Computed values

formula, symmetry, system, theory, result
monoclinic Sc2Ti4C3, C2/m, in the unit cell of Zr4Sc2C3, r²SCAN, density of states within about 0.2 eV of the Fermi level 0.729 states/eV per atom
orthorhombic SrAg2GaGe, Imm2, -, GGA-PBEsol, density of states within about 0.2 eV of the Fermi level 0.383 states/eV per atom; shear modulus (Hill average) 23.66 GPa; Young's modulus (Hill average) 63.50 GPa; Poisson's ratio (Hill average) 0.342; longitudinal speed of sound in a polycrystal 3.751 km/s; transverse speed of sound in a polycrystal 1.839 km/s